Simulation summary

Ti$_{5}$PtZn$_{2}$ [I4/mmm, #139], (100) facet, film 5.7 angstroms in thickness | PBEsol | density of states within about 0.2 eV of the Fermi level 1.632 states/eV per atom
Ti$_{4}$Mo$_{3}$ [C2/m, #12], (110) facet, film 8.0 angstroms in thickness | MS-PBEl | density of states within about 0.2 eV of the Fermi level 1.206 states/eV per atom
CaAgTaS$_{4}$ [Cmcm, #63], point defect Na$_{Ca}$, sublattice concentration 1/4 | r²SCAN | lattice constant a 7.699 Å | lattice constant b 11.42 Å | lattice constant c 8.015 Å | mean distance from the doped site to its 6 nearest neighbours 2.837 Å | change in volume per atom -0.298 %
RbKZnGe [Amm2, #38], point defect Pb$_{K}$, sublattice concentration 1/8 | r²SCAN+rVV10 (remark: doubtful: the moment doesn't fit the electron count, so bands are partly filled on this k-mesh) | net spin moment of the cell 0.525 μB | largest spin moment on one atom 0.176 μB
zinc-blende InAs [F-43m], neutral In vacancy, 32-atom cell | r²SCAN (remark: doubtful: the moment doesn't fit the electron count, so bands are partly filled on this k-mesh) | net spin moment of the cell 0.700 μB | largest spin moment on one atom 0.029 μB
Rh$_{3}$In [I4/mmm, #139], (100) facet, film 7.9 angstroms in thickness | HISS (remark: doubtful: it includes the strain energy of another functional's geometry) | surface energy 2.1 J/m²
TiTaCN [R3m], (11-20) surface, 6.1 Å film | BEEF-vdW | density of states within about 0.2 eV of the Fermi level 0.465 states/eV per atom
TaRh2 [I41/amd], (001) surface, 12.0 Å film | r²SCAN+SOC | work function 4.8 eV
ZrWC$_{2}$ [P3, #143], vanadium on the zirconium site (6-fold site), sublattice concentration 1/9 | r²SCAN | density of states within about 0.4 eV of the Fermi level 0.382 states/eV per atom
BaCuZnAl [R3m], Ge substituting for Al, 1 in 8 | HSE06 | density of states within about 0.4 eV of the Fermi level 0.439 states/eV per atom
ZnCuMo2O8 [P-1] | r²SCAN (remark: doubtful: it includes the strain energy of another functional's geometry) | energy of mixing from CuMoO4 and ZnMoO4 in the C2/c structure 1.812 meV/atom
HfPt2 [I4/mmm], (101) surface, 12.7 Å film | r²SCAN+SOC (remark: doubtful: it includes the strain energy of another functional's geometry) | surface energy 2.1 J/m²